First-principles data

Task: estimate the r²SCAN result for a defect pair of interstitial hydrogen and interstitial hydrogen (H_i–H_i) in molybdenite (MoS2) [P6_3/mmc, No. 194] (2H polytype, at the measured lattice, charge 0, Ci symmetry, atom: one of the defect's two H, with 1 H as neighbours).
Answer: maximum eigenvalue of the atom's 3×3 on-site Hessian block (all other atoms frozen) 31.9 eV/Å², on-site force constant along the intermediate principal axis (all other atoms fixed) 1.26 eV/Å², on-site force constant along the softest direction (all other atoms fixed) 0.72 eV/Å² and E_ZP(H) − E_ZP(D) in the harmonic approximation 57 meV

Task: estimate the HSE06 at r²SCAN's lattice result for O on N's site next to Zr on Al's site in wurtzite AlN [P63mc] (charge 0, Cs symmetry) (remark: the ground state's spin is unsure).
Answer: average distance between the defect O atom and 2 neighboring Al atoms 1.826 Å